Calculated properties

Task: estimate the DFT-r2SCAN result for substitutional Pd on the Al site in Al₈SbAs₇ (F4̄3m, No. 216) (an ordered alloy, on the 16e site with 3 As + 1 Sb neighbours at a mean 2.49 Å).
Answer: nearest-neighbour Pd–As distance, charge state +1 2.44 Å, displacement of Pd from the lattice site in charge state +1 0.20 Å, nearest-neighbour Pd–As distance, charge state 0 2.45 Å, displacement of Pd from the lattice site in charge state 0 0.19 Å, nearest-neighbour Pd–As distance, charge state -2 2.45 Å and displacement of Pd from the lattice site in charge state -2 0.29 Å